First-principles data

Crystal; Symmetry; Method; Result
orthorhombic Ba2ZnO3; Imm2; r2SCAN; bulk modulus 77 GPa
tetragonal Ni2VPb; P4/nmm; r2SCAN; volume 16.5 Å³ per atom
orthorhombic UReB4; Pbam; r2SCAN; "largest atomic moment 1.37 μB; magnetisation 0.00 T; size of the spin polarisation at Fermi level 0.00 %; lead of parallel spins over the best other order -30 meV per magnetic atom"
NbMo5Si2; P-4m2; r2SCAN; bulk modulus 252 GPa